Relaxed structures from a DFT study of Ge on Ga's site at the perfect screw dislocation in GaAs (F-43m)

They can include metastable forms and reference structures, such as a clean host or a free molecule. Learned potentials proposed many of the starting structures, and made any amorphous part.

The defect in the dipole's cell (As288Ga287Ge, charge -1), relaxed in r2SCAN:
576
Lattice="21.2493 -19.6576 2.0034 20.655 19.6576 -2.0062 0 0 16.0337" pbc="T T T"
Ga 30.108 10.236 -0.961
Ga 13.84 6.895 -0.679
As 13.842 9.348 -0.747
As 27.774 9.479 -0.743
As 25.46 6.192 -0.563
Ga 16.158 10.178 -0.596
Ga 23.127 10.26 -0.563
As 16.156 12.631 -0.556
Ga 25.432 13.558 -0.585
As 18.513 6.122 -0.504
Ga 20.824 6.963 -0.487
As 20.814 9.418 -0.526
As 23.118 12.717 -0.5
Ga 18.464 13.474 -0.468
Ga 18.541 3.67 -0.362
As 18.441 15.926 -0.315
Ga 20.737 16.782 -0.286
Ga 40.727 0.396 0.04
As 20.655 19.231 -0.012
Ga 5.79 0.484 0.119
Ga 29.872 0.61 0.084
Ga 14.123 -2.954 0.382
Ga 27.996 -2.845 0.448
As 5.688 2.924 0.389
Ga 35.975 3.595 0.451
As 33.665 2.72 0.618
Ga 8.003 3.701 0.62
As 11.854 -3.881 0.695
As 8.01 6.167 0.731
As 30.406 -6.96 0.819
Ga 11.813 -6.297 0.778
Ga 31.291 6.947 0.917
As 10.336 9.409 0.977
As 31.292 9.407 0.991
As 9.461 -6.966 1.127
Ga 10.33 6.949 1.058
Ga 32.729 -6.192 1.165
As 32.734 -3.739 1.199
As 28.941 6.252 1.222
Ga 12.665 10.192 1.211
As 12.726 2.787 1.329
Ga 28.946 3.829 1.29
Ga 26.617 10.282 1.305
As 15.018 6.094 1.372
As 17.326 9.379 1.427
As 24.298 9.455 1.427
As 26.618 12.743 1.373
Ga 14.978 13.457 1.431
Ga 7.042 -2.767 1.534
Ga 15.031 3.636 1.518
As 21.992 6.155 1.527
Ga 17.333 6.924 1.475
Ga 24.304 6.999 1.454
Ga 19.638 10.218 1.478
As 19.627 12.672 1.532
Ga 21.935 13.514 1.528
As 4.742 -3.64 1.593
Ga 35.037 -2.934 1.579
As 26.653 2.914 1.557
As 10.712 -0.565 1.661
As 19.712 2.85 1.68
Ga 22.015 3.7 1.665
As 21.9 15.966 1.689
Ga 26.578 0.451 1.84
Ga 12.946 0.372 1.918
As 17.501 -0.454 2.024
As 34.873 -0.503 1.967
As 24.322 -0.399 1.963
Ga 2.276 0.437 2.015
Ga 19.793 0.402 1.972
Ga 37.193 0.351 2.027
As 6.959 -0.332 2.102
As 20.003 -16.811 2.308
Ga 22.304 -15.956 2.317
As 22.199 -3.692 2.28
Ga 17.571 -2.906 2.273
Ga 24.504 -2.838 2.313
As 22.281 -13.502 2.45
As 19.922 -6.991 2.44
Ga 22.233 -6.145 2.44
As 15.27 -3.754 2.404
As 37.152 2.797 2.411
Ga 4.531 3.734 2.41
Ga 17.62 -12.751 2.501
Ga 24.591 -12.663 2.518
As 17.618 -10.291 2.548
As 24.59 -10.207 2.543
Ga 19.931 -9.448 2.493
Ga 15.28 -6.209 2.541
As 29.266 -3.65 2.54
As 15.305 -13.594 2.603
As 26.905 -6.912 2.589
Ga 10.613 -2.912 2.614
Ge 30.05 0.569 2.644
Ga 26.902 -9.362 2.671
As 9.175 3.016 2.721
Ga 12.967 -9.482 2.767
As 12.97 -7.031 2.778
Ga 29.234 -6.102 2.757
Ga 32.493 3.606 2.758
As 32.469 6.079 2.848
Ga 30.116 10.239 3.05
Ga 31.581 -2.843 3.145
Ga 9.075 0.612 3.07
As 11.523 6.115 3.132
As 33.913 -7.016 3.203
Ga 8.291 -6.1 3.196
As 30.133 2.951 3.226
Ga 11.523 3.647 3.227
Ga 13.841 6.926 3.332
Ga 27.79 6.995 3.288
As 13.832 9.386 3.263
As 27.788 9.455 3.278
As 8.317 -3.628 3.368
As 25.472 6.182 3.449
Ga 16.153 10.197 3.412
Ga 23.123 10.253 3.446
Ga 25.427 13.55 3.415
As 18.505 6.112 3.502
Ga 20.817 6.957 3.52
As 20.809 9.413 3.48
As 16.143 12.65 3.451
As 23.114 12.709 3.505
Ga 18.453 13.487 3.542
As 36.211 -3.752 3.582
As 16.218 2.811 3.582
Ga 18.53 3.657 3.647
Ga 25.497 3.726 3.563
Ga 38.509 -2.908 3.704
Ga 3.543 -2.833 3.656
As 23.191 2.885 3.685
As 18.422 15.941 3.695
Ga 20.721 16.791 3.725
As 27.933 -0.31 3.769
As 38.432 -0.46 3.976
As 3.385 -0.394 3.999
As 20.969 -0.424 3.995
Ga 16.262 0.371 3.965
Ga 23.253 0.436 3.968
Ga 40.724 0.396 4.019
As 20.632 19.239 4.005
As 31.458 -0.642 4.14
As 13.934 -0.483 4.069
Ga 33.719 0.281 4.097
Ga 5.651 0.442 4.081
As 23.478 -16.771 4.296
Ga 18.807 -16.009 4.343
As 18.74 -3.73 4.289
Ga 21.041 -2.874 4.257
Ga 18.761 -6.184 4.439
As 25.731 -3.615 4.369
Ga 14.078 -2.928 4.389
Ga 28.066 -2.763 4.413
As 5.709 2.911 4.397
As 18.795 -13.549 4.484
As 25.763 -13.47 4.528
Ga 21.107 -12.7 4.462
As 21.106 -10.241 4.499
Ga 23.422 -9.394 4.531
As 16.452 -7.028 4.53
As 23.422 -6.933 4.467
Ga 35.944 3.596 4.482
Ga 16.453 -9.485 4.57
Ga 25.741 -6.08 4.55
Ga 14.138 -12.78 4.656
Ga 28.076 -12.643 4.696
As 14.142 -10.323 4.72
As 28.081 -10.191 4.697
As 11.745 -3.665 4.68
As 33.641 2.733 4.678
Ga 7.997 3.84 4.679
As 30.417 -6.941 4.832
Ga 11.76 -6.151 4.778
As 7.989 6.263 4.753
Ga 30.406 -9.395 4.925
Ga 31.293 6.916 4.927
As 10.34 9.429 4.983
As 31.29 9.384 4.994
As 9.453 -6.952 5.143
Ga 10.334 6.971 5.063
Ga 32.755 -6.193 5.183
As 32.755 -3.771 5.216
As 28.979 6.115 5.233
Ga 12.663 10.217 5.237
Ga 26.608 10.284 5.303
As 12.719 2.736 5.365
Ga 28.987 3.632 5.397
As 15.013 6.076 5.373
As 17.325 9.376 5.428
As 24.295 9.445 5.432
As 26.602 12.737 5.379
Ga 7.06 -2.808 5.507
Ga 15.027 3.611 5.532
As 21.989 6.154 5.531
Ga 17.328 6.918 5.48
Ga 24.302 6.987 5.46
Ga 19.638 10.218 5.483
As 19.631 12.675 5.532
Ga 14.977 13.464 5.453
Ga 21.941 13.52 5.532
As 4.747 -3.654 5.591
Ga 35.039 -2.925 5.595
As 26.652 2.916 5.585
Ga 9.038 0.56 5.675
As 19.713 2.848 5.681
Ga 22.018 3.7 5.665
As 21.911 15.976 5.687
Ga 19.783 0.398 5.94
Ga 26.823 0.482 5.85
As 17.5 -0.463 5.965
As 35.027 -0.495 6.009
As 6.832 -0.387 6.03
As 24.49 -0.378 5.969
Ga 37.286 0.35 6.029
Ga 12.847 0.33 6.131
Ga 2.27 0.439 6.057
As 19.997 -16.812 6.31
Ga 22.299 -15.961 6.317
As 22.223 -3.679 6.291
Ga 17.562 -2.911 6.264
Ga 24.534 -2.822 6.321
Ga 22.244 -6.136 6.449
As 15.263 -3.764 6.383
As 37.173 2.797 6.413
Ga 4.527 3.733 6.39
As 22.285 -13.504 6.454
Ga 17.615 -12.748 6.513
Ga 24.597 -12.657 6.525
As 24.595 -10.201 6.55
Ga 19.934 -9.442 6.504
As 19.931 -6.984 6.452
Ga 15.277 -6.219 6.535
As 15.302 -13.592 6.626
As 17.62 -10.287 6.561
As 26.918 -6.906 6.594
As 29.275 -3.597 6.57
Ga 12.96 -9.491 6.741
Ga 26.915 -9.366 6.671
As 12.96 -7.034 6.724
As 9.169 2.874 6.652
Ga 29.24 -6.058 6.76
Ga 10.609 -3.016 6.826
Ga 32.421 3.591 6.829
As 32.461 6.074 6.873
As 10.693 -0.59 7.083
As 31.72 -0.425 7.138
As 11.508 6.109 7.131
Ga 30.109 10.226 7.05
As 33.906 -6.987 7.245
Ga 8.269 -6.11 7.214
Ga 31.61 -2.832 7.167
Ga 11.479 3.646 7.199
Ga 27.787 6.996 7.246
Ga 13.839 6.901 7.331
As 13.842 9.355 7.257
As 27.781 9.449 7.259
As 8.272 -3.652 7.405
As 30.126 2.799 7.391
Ga 16.157 10.183 7.417
Ga 23.127 10.26 7.449
Ga 25.431 13.559 7.426
As 18.512 6.122 7.508
As 25.473 6.173 7.451
Ga 20.823 6.963 7.526
As 20.813 9.419 7.486
As 16.156 12.636 7.454
As 23.117 12.717 7.512
Ga 18.463 13.478 7.547
As 36.206 -3.746 7.605
As 16.241 2.814 7.593
Ga 18.541 3.67 7.649
Ga 25.493 3.716 7.604
Ga 38.503 -2.903 7.728
Ga 3.558 -2.823 7.655
As 23.182 2.884 7.688
As 18.44 15.931 7.696
Ga 20.737 16.786 7.728
Ga 23.251 0.432 7.92
As 38.428 -0.455 8.022
As 3.483 -0.38 8.01
As 20.946 -0.42 7.976
As 27.838 -0.379 7.979
Ga 16.425 0.379 7.962
Ga 40.711 0.399 8.047
As 20.654 19.235 7.993
As 14.185 -0.506 8.053
Ga 33.775 0.285 8.104
Ga 5.786 0.485 8.132
As 23.471 -16.766 8.305
Ga 18.814 -16.001 8.35
As 18.728 -3.721 8.291
Ga 21.032 -2.869 8.254
Ga 18.754 -6.177 8.444
As 25.706 -3.655 8.388
Ga 14.122 -2.956 8.396
As 5.687 2.925 8.403
As 18.802 -13.544 8.489
As 25.765 -13.467 8.538
Ga 21.112 -12.7 8.466
As 21.108 -10.244 8.505
Ga 23.421 -9.401 8.539
As 16.441 -7.018 8.538
As 23.415 -6.947 8.477
Ga 28.02 -2.801 8.457
Ga 35.976 3.616 8.479
Ga 16.445 -9.477 8.578
Ga 25.73 -6.106 8.558
Ga 30.058 0.469 8.557
Ga 8.002 3.701 8.635
Ga 14.124 -12.761 8.669
Ga 28.072 -12.621 8.738
As 14.124 -10.293 8.729
As 28.081 -10.171 8.722
As 11.853 -3.884 8.71
As 33.688 2.746 8.686
As 8.009 6.167 8.745
As 30.415 -6.923 8.838
Ga 11.811 -6.3 8.792
Ga 30.412 -9.387 8.936
Ga 31.291 6.949 8.931
As 10.339 9.407 8.988
As 31.293 9.41 9.007
As 9.461 -6.974 9.14
Ga 10.33 6.947 9.072
Ga 32.728 -6.124 9.215
As 28.942 6.254 9.243
Ga 12.672 10.175 9.222
As 32.716 -3.654 9.289
As 12.726 2.785 9.342
Ga 28.962 3.829 9.315
Ga 26.619 10.278 9.304
As 15.019 6.09 9.38
As 17.328 9.376 9.438
As 24.299 9.452 9.436
As 26.618 12.741 9.38
Ga 7.041 -2.767 9.547
Ga 15.031 3.634 9.529
As 21.993 6.154 9.537
Ga 17.334 6.922 9.488
Ga 24.306 6.995 9.461
Ga 19.64 10.216 9.491
As 19.63 12.67 9.543
Ga 14.992 13.441 9.454
Ga 21.938 13.515 9.541
As 4.74 -3.639 9.605
Ga 35.041 -2.93 9.625
As 26.668 2.905 9.6
As 10.711 -0.567 9.676
As 19.709 2.849 9.689
Ga 22.013 3.697 9.673
As 21.903 15.967 9.701
Ga 12.945 0.37 9.931
Ga 26.607 0.433 9.897
As 17.501 -0.454 10.03
As 24.337 -0.397 9.989
Ga 2.277 0.439 10.026
Ga 19.795 0.402 9.968
As 34.988 -0.492 10.052
As 6.956 -0.332 10.114
Ga 37.272 0.375 10.076
As 20.002 -16.807 10.318
Ga 22.303 -15.954 10.329
As 22.198 -3.691 10.294
Ga 17.571 -2.905 10.283
Ga 24.501 -2.837 10.324
As 15.27 -3.753 10.417
As 37.183 2.819 10.426
Ga 4.531 3.732 10.425
As 22.283 -13.499 10.464
Ga 17.627 -12.741 10.518
Ga 24.594 -12.659 10.533
Ga 19.935 -9.443 10.508
As 19.924 -6.987 10.455
Ga 22.235 -6.144 10.454
As 15.316 -13.577 10.624
As 17.622 -10.282 10.564
As 24.595 -10.2 10.559
As 26.916 -6.897 10.61
Ga 15.28 -6.207 10.555
As 29.271 -3.608 10.605
Ga 10.612 -2.914 10.629
Ga 26.909 -9.352 10.687
As 9.174 3.014 10.736
Ga 12.967 -9.479 10.782
As 12.97 -7.028 10.793
Ga 29.248 -6.078 10.783
Ga 32.487 3.654 10.779
As 32.477 6.117 10.874
Ga 9.074 0.609 11.084
Ga 29.963 0.656 11.055
As 11.524 6.108 11.145
Ga 30.114 10.25 11.061
As 33.931 -7.037 11.209
Ga 8.291 -6.101 11.207
Ga 11.523 3.643 11.241
Ga 31.579 -2.889 11.341
As 30.125 3.064 11.308
Ga 13.846 6.909 11.345
Ga 27.775 7.029 11.287
As 13.842 9.364 11.272
As 27.781 9.48 11.287
As 8.316 -3.629 11.381
Ga 16.16 10.182 11.429
Ga 25.429 13.548 11.427
As 18.505 6.111 11.516
As 25.465 6.191 11.462
Ga 20.818 6.956 11.532
As 20.811 9.411 11.494
Ga 23.124 10.253 11.457
As 16.158 12.634 11.469
As 23.116 12.708 11.518
As 36.237 -3.767 11.601
As 16.216 2.811 11.596
Ga 25.482 3.734 11.574
Ga 18.465 13.477 11.559
Ga 38.532 -2.911 11.726
Ga 3.546 -2.832 11.67
As 23.177 2.891 11.697
Ga 18.528 3.656 11.659
As 18.44 15.931 11.712
Ga 20.736 16.788 11.743
As 27.856 -0.333 11.92
As 38.489 -0.46 12.009
As 3.385 -0.394 12.013
As 20.942 -0.426 12
Ga 16.263 0.372 11.976
Ga 23.213 0.441 11.962
Ga 40.768 0.399 12.046
As 20.652 19.236 12.034
As 13.935 -0.482 12.083
Ga 5.651 0.44 12.095
Ga 33.903 0.364 12.129
As 23.478 -16.77 12.309
As 18.733 -3.728 12.303
Ga 21.032 -2.875 12.267
Ga 18.831 -15.996 12.361
As 25.689 -3.638 12.393
Ga 14.079 -2.926 12.403
As 31.648 -0.548 12.358
As 5.707 2.908 12.413
As 18.805 -13.539 12.5
As 25.761 -13.472 12.543
Ga 21.115 -12.696 12.479
As 21.107 -10.24 12.515
Ga 23.421 -9.399 12.547
As 16.453 -7.021 12.546
As 23.411 -6.942 12.484
Ga 18.761 -6.181 12.453
Ga 27.995 -2.77 12.45
Ga 35.992 3.63 12.491
Ga 16.458 -9.475 12.585
Ga 25.727 -6.097 12.569
Ga 14.147 -12.758 12.671
Ga 28.075 -12.65 12.711
As 14.147 -10.306 12.738
As 28.078 -10.198 12.714
As 11.745 -3.661 12.696
As 33.686 2.788 12.68
Ga 7.995 3.835 12.695
As 30.417 -6.964 12.85
Ga 11.761 -6.146 12.793
As 7.987 6.256 12.769
Ga 30.406 -9.418 12.94
Ga 31.282 6.948 12.936
As 10.342 9.409 12.998
As 31.289 9.409 13.012
Ga 10.334 6.955 13.078
As 9.453 -6.944 13.157
Ga 32.77 -6.29 13.2
As 32.809 -3.871 13.261
As 28.945 6.212 13.262
Ga 12.675 10.169 13.251
Ga 26.604 10.294 13.32
As 12.719 2.735 13.383
Ga 28.929 3.763 13.354
As 15.014 6.072 13.394
As 17.328 9.37 13.448
As 24.292 9.453 13.449
As 26.601 12.745 13.397
Ga 7.061 -2.809 13.522
As 21.985 6.157 13.547
Ga 17.331 6.913 13.499
Ga 24.296 6.997 13.472
Ga 19.642 10.213 13.501
Ga 14.99 13.439 13.468
Ga 21.946 13.516 13.55
As 4.748 -3.656 13.605
Ga 35.081 -2.963 13.615
As 26.628 2.931 13.597
Ga 15.029 3.609 13.551
As 19.636 12.669 13.553
Ga 9.038 0.558 13.691
As 19.706 2.85 13.697
Ga 22.008 3.704 13.68
As 21.917 15.972 13.708
Ga 26.662 0.483 13.854
As 17.491 -0.461 13.982
As 35.13 -0.517 14.004
As 6.831 -0.388 14.046
As 24.378 -0.382 13.989
Ga 19.77 0.401 13.953
Ga 12.85 0.33 14.148
Ga 2.285 0.437 14.08
Ga 37.375 0.366 14.062
As 20.013 -16.809 14.327
Ga 22.311 -15.96 14.336
As 22.198 -3.686 14.308
Ga 17.56 -2.909 14.281
Ga 24.499 -2.826 14.337
As 15.261 -3.761 14.4
As 37.196 2.805 14.426
Ga 4.529 3.73 14.41
As 22.288 -13.504 14.472
Ga 17.631 -12.736 14.529
Ga 24.598 -12.663 14.543
Ga 19.936 -9.44 14.521
As 19.925 -6.984 14.469
Ga 22.236 -6.141 14.466
As 15.318 -13.568 14.64
As 17.624 -10.278 14.578
As 24.589 -10.209 14.567
As 26.9 -6.93 14.611
Ga 15.278 -6.214 14.552
As 29.22 -3.661 14.58
Ga 26.908 -9.386 14.69
As 12.96 -7.025 14.741
As 9.169 2.872 14.67
Ga 12.962 -9.48 14.757
Ga 29.224 -6.118 14.781
Ga 10.611 -3.015 14.844
Ga 32.45 3.635 14.8
As 31.648 -0.599 14.939
As 32.458 6.103 14.878
Ga 31.563 -3.036 15.149
As 10.695 -0.589 15.1
Ga 8.27 -6.106 15.231
Ga 11.479 3.644 15.219
As 11.508 6.106 15.151
As 33.929 -7.046 15.256
As 30.104 2.931 15.313
Ga 27.765 7.036 15.28
As 8.273 -3.649 15.423
As 36.23 -3.769 15.624
As 16.241 2.816 15.616
Ga 25.472 3.739 15.603
Ga 38.523 -2.914 15.741
Ga 3.563 -2.827 15.674
As 23.169 2.891 15.706
As 27.707 -0.425 15.916
Ga 33.802 0.298 15.939
As 3.49 -0.383 16.034
As 20.912 -0.421 16.003
Ga 16.427 0.38 15.986
Ga 23.199 0.439 15.95
As 14.186 -0.504 16.074
As 38.45 -0.469 16.058
As 23.474 -16.769 16.326
As 18.72 -3.723 16.312
Ga 21.022 -2.87 16.277
Ga 18.837 -15.996 16.368
As 25.679 -3.665 16.396
As 18.807 -13.542 16.507
Ga 21.116 -12.7 16.485
As 21.106 -10.245 16.523
As 23.405 -6.952 16.493
Ga 18.751 -6.178 16.463
As 25.763 -13.473 16.557
Ga 16.447 -9.475 16.596
Ga 23.418 -9.406 16.557
As 16.44 -7.017 16.557
Ga 25.719 -6.118 16.575
Ga 14.131 -12.752 16.682
As 14.125 -10.286 16.745
As 28.075 -10.185 16.74
Ga 28.07 -12.631 16.756
Ga 30.41 -9.416 16.952
